Calculated properties

thermal ALD of NiSi on Ni/Si-terminated NiSi(111) from NiCp(NO), then SiH2Cl2, doses: 10 Pa for 2 s then 100 Pa for 10 s, with 5 s purges by a mean-field microkinetic model on optB88-vdW//rev-vdW-DF2 (worse than guessing on published processes) (remark: this model missed its lab check; the model has no sink for the precursor's carbon, so any that stays limits growth; some by-products' volatility is assumed; saturation is unsure, as dense layers rebuild the surface; no growth of NiSi, with solid C favoured; that may be false, as this functional puts deposition too far uphill) → net Ni GPC at 200 °C 0.0059 atoms/nm², net Si GPC at 200 °C 0.00 atoms/nm², net Ni GPC at 400 °C 0.00 atoms/nm², net Si GPC at 400 °C 0.019 atoms/nm²
thermal ALD of Ni on Ni(111) from Ni(acac)2, then (CH3)2NNH2, doses: 10 Pa for 2 s then 100 Pa for 10 s, with 5 s purges, acac: acetylacetonate by a mean-field microkinetic model on optB88-vdW//rev-vdW-DF2 (worse than guessing on published processes) (remark: this model missed its lab check; the model has no sink for the precursor's carbon, so any that stays limits growth; no growth of Ni, with solid C favoured; that may be false, as this functional puts deposition too far uphill) → net Ni GPC at 100 °C 0.00 atoms/nm², net Ni GPC at 200 °C 0.011 atoms/nm²